Calculations on zinc-blende boron nitride with r²SCAN yield a unit-cell edge length a of 3.613 Å, a crystal density of 3.494 g/cm3, an average distance from each atom to its closest neighbor of 1.565 Å and an average bond length from B to its 4 closest atoms of 1.565 Å. Measurements on BN (F-43m) find a = 3.615 Å (zinc blende, high-pressure form) and a density of 3.45 g/cm³ (cubic (borazon), single crystal).

With SCAN+rVV10, we obtain for monoclinic Bi3SbSe6 (#6) a hole effective mass (harmonic mean over directions) of 0.200 m₀ and an enthalpy of mixing ΔH_mix from the R-3m end members Bi2Se3 and Sb2Se3 of 1.079 meV per atom.

Calculations on monoclinic NbO7Sc2Si (#8) with PET-OMat-S (machine-learned potential) yield an isotropic shear modulus μ (Hill approximation) of 39.48 GPa, a polycrystalline Young's modulus (Hill) of 106.8 GPa, a Poisson's ratio (Hill) of 0.353, a polycrystalline longitudinal elastic wave velocity vl of 6.881 km s⁻¹, a vt (polycrystal) of 3.279 km s⁻¹ and a θD^el of 463.8 K.

Calculations on CuPt-ordered GaAs0.5Sb0.5 (#160) with r2SCAN+D4 (remark: doubtful: it includes the strain energy of another functional's geometry) yield an E_f of -0.3 eV/atom.

With HSE06, we obtain for tetragonal BiNY2 (#129) a lowest optical phonon frequency at Γ (imaginary shown as negative) of 51.11 1/cm.

With PBEsol, we obtain for tetragonal InN3Sc2 (#119) a calculated energy band gap of 1.9 eV.

With B1WC, we obtain for monoclinic Br8MgPb2Zn (#12) (-4.5% strain applied along the [010] axis) a calculated energy band gap of 3.3 eV.

Calculations on orthorhombic As2Ga2In3P3 (#44) (biaxial ε∥ = -1%, (001) plane) with PBEsol yield an average volume per atom of 24 Å^3/atom.